Simulation summary

Task: estimate the DFT-r2SCAN result for Cd2MgSTe2 in No. 156.
Answer: lowest Γ-point phonon frequency excluding acoustic modes (imaginary reported as negative) 30.50 cm-1, average κL at 300 K 5.263 W/m·K, phonon thermal conductivity κph in the plane normal to c at 300 K 5.386 W/m·K, lattice thermal conductivity κL along c at 300 K 5.017 W/m·K and average κL at 300 K (isotopically pure) 5.378 W/m·K

Task: estimate the CHGNet 0.3.0 (machine-learned potential) result for IrAg7 in No. 225 ((001) biaxial strain, ε = +1.5%).
Answer: lowest Γ-point phonon frequency excluding acoustic modes (imaginary reported as negative) 52.69 cm-1

Task: estimate the DFT-PBEsol result for AlNbO4 in No. 14.
Answer: lowest Γ-point phonon frequency excluding acoustic modes (imaginary reported as negative) -70.08 cm-1, average ε∞ 5.384 and static refractive index n(0) averaged over directions 2.320

Q: What does DFT-PBEsol give for Mg2Zn3Se4Te in No. 160 (uniaxial [1-100] strain of -3.6%)?
A: The lowest Γ-point phonon frequency excluding acoustic modes (imaginary reported as negative) is 20.68 cm-1.

Task: estimate the SevenNet-0 (machine-learned potential) result for Mg2Cd2ZnSe5 in No. 44.
Answer: lowest Γ-point phonon frequency excluding acoustic modes (imaginary reported as negative) 38.94 cm-1

Q: What does DFT-r2SCAN give for LiO in P42/mnm (at 12 GPa)?
A: The lowest Γ-point phonon frequency excluding acoustic modes (imaginary reported as negative) is -98.10 cm-1, the average ε∞ is 2.666, the static refractive index n(0) averaged over directions is 1.633 and the extraordinary minus ordinary refractive index is -0.168.

Q: What does DFT-r2SCAN give for Fr2NaH3 in No. 139?
A: The lowest Γ-point phonon frequency excluding acoustic modes (imaginary reported as negative) is -301.0 cm-1, the average ε∞ is 3.277, the static refractive index n(0) averaged over directions is 1.810 and the extraordinary minus ordinary refractive index is 0.013.

Task: estimate the DFT-r2SCAN result for ScNbCr4 in No. 216.
Answer: lowest Γ-point phonon frequency excluding acoustic modes (imaginary reported as negative) 199.1 cm-1